| Formula | Symmetry | Case | Method | Remark | Minimum optical phonon frequency ω_min at the Γ point (imaginary modes negative) [cm^-1] |
|---|---|---|---|---|---|
| Ti3AlN4 | P3m1 | - | PET-OMAD-S (machine-learned potential) | - | 126.9 |
| trigonal PbSi7C8 | P3m1 | under an applied pressure of 10 GPa | DFT-PBEsol | - | 56.39 |
| monoclinic Li2HfWO6 | C2 | - | CHGNet 0.3.0 (machine-learned potential) | - | 67.87 |
| monoclinic LaYTi2O6 | Pm | - | SevenNet-l3i5 (machine-learned potential) | doubtful: it relaxed to a cell whose proportions differ from the given one's by over 8% | -120.7 |
| orthorhombic Mg5S3SeTe | Imm2 | - | MACE-MPA-0 (machine-learned potential) | - | 47.41 |
| trigonal GaAlN2 | P3m1 | -0.75% uniaxial deformation along [0001] | DFT-PBE | - | 182.6 |
| rocksalt CsI | - | biaxially strained by +3% in the (001) plane, cell otherwise fixed | DFT-r2SCAN | - | 48.21 |
| BN | - | freestanding sheet, biaxially strained in plane by +0.75% | non-SCC DFTB+LJ (tight binding) | - | 709.6 |
| cubic Sn2BiTaO6 | Fm-3m | - | MACE-MPA-0 (machine-learned potential) | - | -221.4 |
| tetragonal Cu2CN2 | I4/mmm | - | vdW-DF-cx | - | 31.39 |
| NbIr6Ge6 | P6/mmm | - | MACE-MPA-0 (machine-learned potential) | - | -92.83 |
| cubic Ge5C3 | P-43m | uniaxial [001] strain of +2%, laterally clamped | GFN1-xTB (tight binding) | - | 114.6 |
| ZrS2 | - | freestanding sheet | DFT-r2SCAN | - | 158.3 |
| rutile (TiO2) | - | biaxially strained by +2.25% in the (001) plane, cell otherwise fixed | Buckingham (force field) | - | 179.1 |
| α-quartz SiO2 | P3121 | -1% biaxial strain in the (0001) plane | BKS (force field) | - | 174.5 |
| trigonal Sc2InGaO6 | P-3m1 | - | MACE-MPA-0+D3(BJ) (machine-learned potential) | - | 46.37 |